Simulation summary

| formula | space group | case | functional | result |
|---|---|---|---|---|
| Zn(BF4)F | C2/c | - | DFT-r2SCAN | formation enthalpy -2.85 eV/atom |
| ThCu2Si2 | I4/mmm | (104) surface | DFT-r2SCAN | surface energy σ 1.47 J/m^2 |
| CoNi₆Al | P4/mmm, #123 | - | DFT-r2SCAN | lowest formation energy of an AB + BA antisite defect pair 0.14 eV |
| AgZn₃GaSe₅ | P1, #1 | - | DFT-r2SCAN | theoretical bandgap 1.38 eV |
| Ba₂ZnTeO₆ | C2/m, #12 | - | r²SCAN+rVV10 | formation enthalpy -2.29 eV/atom |
| hexagonal BaTcO₃ | - | - | DFT-r2SCAN | B0 141 GPa |
| Cu₃Sn₃S₈ | R3̄m, #166 | - | r²SCAN+rVV10 | magnetic moment per atom 0.07 Bohr magnetons per atom |
| La₂RhAu | P2₁/m, #11 | (0 0 1) slab | DFT-r2SCAN | electron work function 2.30 eV |